First-principles data

Compound, Symmetry, System, Functional, Result
IrSbO3, R-3, -, r2SCAN+rVV10, calculated density 8.01 g/cm³; energy relative to the most stable decomposition products 315 meV atom⁻¹; cohesive energy (E_coh) 4.67 eV/atom
tetragonal CuLa4Sb4, P-4m2, -, r2SCAN, formation energy per atom -1.30 eV/atom
monoclinic Ca5(HAsO4)2(AsO4)2·4H2O, C2/c, -, r2SCAN, total magnetic moment per atom 0.00 μ_B/atom
Mo8Si15Sb, P4mm, -, r2SCAN, K_0 210 GPa
monoclinic As2FeO7Rb, P2_1/c, -, r2SCAN+U, calculated density 4.04 g/cm³; energy relative to the most stable decomposition products -35 meV atom⁻¹
Ge30Sb7, P2/m, (001) surface, r2SCAN+rVV10, work function Φ 4.60 eV
tetragonal AlGeNaSe4, I-4, -, HSE06, computed energy gap 2.96 eV
RbKSn2, I41/acd, (110) surface, r2SCAN+rVV10, γ_surf 0.33 J m-2